{"compound": "Ca₂MgRuO₆", "space_group": "C2/m", "method": "DFT-r2SCAN", "N(EF) [per eV per atom]": 0.42}
{"compound": "Zr₅TaGe₄", "space_group": "P4/m", "method": "DFT-r2SCAN", "N(EF) [per eV per atom]": 0.60}
{"compound": "SrCaPt", "space_group": "Pnma", "method": "DFT-r2SCAN", "N(EF) [per eV per atom]": 0.29}
{"compound": "FePd3", "space_group": "R-3m", "method": "DFT-r2SCAN", "N(EF) [per eV per atom]": 0.70}
{"compound": "La₅IrGe₂", "space_group": "Pbam", "method": "DFT-r2SCAN", "N(EF) [per eV per atom]": 0.74}
{"compound": "Sc3MgPt4", "space_group": "P4/mmm", "method": "DFT-r2SCAN", "N(EF) [per eV per atom]": 0.49}
{"compound": "CaRhIrAl2", "space_group": "P4/nmm", "method": "DFT-r2SCAN", "N(EF) [per eV per atom]": 0.34}
{"compound": "Ce₂Fe₂O₃S₂", "space_group": "I4/mmm", "method": "DFT-r2SCAN", "N(EF) [per eV per atom]": 0.67}
{"compound": "AgGa₃Al", "space_group": "P6₃mc", "method": "DFT-r2SCAN", "N(EF) [per eV per atom]": 0.32}
{"compound": "Pd₂Hg₅", "space_group": "P4/mbm", "method": "DFT-r2SCAN", "N(EF) [per eV per atom]": 0.42}
{"compound": "NbPd15Sn4", "space_group": "P4/mmm", "method": "DFT-r2SCAN", "N(EF) [per eV per atom]": 0.16}
{"compound": "Sr2RhPdH6", "space_group": "I4/mmm", "method": "DFT-r2SCAN", "N(EF) [per eV per atom]": 0.14}
{"compound": "ZrPd₈Al₂", "space_group": "C2/m", "method": "DFT-r2SCAN", "N(EF) [per eV per atom]": 0.43}
{"compound": "CaHfTiIr2", "space_group": "I-4m2", "method": "DFT-r2SCAN", "N(EF) [per eV per atom]": 0.74}
{"compound": "Yb₂Au", "space_group": "Pnma", "method": "DFT-r2SCAN", "N(EF) [per eV per atom]": 0.99}
{"compound": "pararammelsbergite (NiAs₂)", "method": "DFT-r2SCAN", "N(EF) [per eV per atom]": 0.14}
{"compound": "Hf3Ti2Zn", "space_group": "Cmmm", "method": "DFT-r2SCAN", "N(EF) [per eV per atom]": 0.91}
{"compound": "Ta₂W₂Ru", "space_group": "I4/mmm", "method": "DFT-r2SCAN", "N(EF) [per eV per atom]": 0.65}
{"compound": "La₂Pt₅Ga₃", "space_group": "Ibam", "method": "DFT-r2SCAN", "N(EF) [per eV per atom]": 0.52}
{"compound": "Sc₂NbZn", "space_group": "P4/mmm", "method": "DFT-r2SCAN", "N(EF) [per eV per atom]": 0.79}
{"compound": "CuSi", "space_group": "Immm", "method": "DFT-r2SCAN", "N(EF) [per eV per atom]": 0.24}
{"compound": "Ta₂CoNiIr₂Zn₂", "space_group": "P4̄m2", "method": "DFT-r2SCAN", "N(EF) [per eV per atom]": 0.44}
{"compound": "HfCuZn", "space_group": "Immm", "method": "DFT-r2SCAN", "N(EF) [per eV per atom]": 0.70}
{"compound": "Ti₁₅Si₉C", "space_group": "P6₃mc", "method": "DFT-r2SCAN", "N(EF) [per eV per atom]": 0.58}
{"compound": "ScCo₂Si₄", "space_group": "Pnma", "method": "DFT-r2SCAN", "N(EF) [per eV per atom]": 0.24}
{"compound": "Sr₂PtIn₆", "space_group": "P3̄m1", "method": "DFT-r2SCAN", "N(EF) [per eV per atom]": 0.46}
{"compound": "HfTi₆Sn₆", "space_group": "P6/mmm", "method": "DFT-r2SCAN", "N(EF) [per eV per atom]": 0.48}
{"compound": "LaYAg2As4", "space_group": "P4mm", "method": "DFT-r2SCAN", "N(EF) [per eV per atom]": 0.22}
{"compound": "Mg₂Au₅Al", "space_group": "Pbam", "method": "DFT-r2SCAN", "N(EF) [per eV per atom]": 0.25}
{"compound": "ordered Sr₀.₅Ca₁.₅Pt", "space_group": "Pmc2₁", "method": "DFT-r2SCAN", "N(EF) [per eV per atom]": 0.32}
{"compound": "CrRhIr", "space_group": "I4mm", "method": "DFT-r2SCAN", "N(EF) [per eV per atom]": 0.85}
{"compound": "BiSc₆S₃", "space_group": "P2₁/m", "method": "DFT-r2SCAN", "N(EF) [per eV per atom]": 0.54}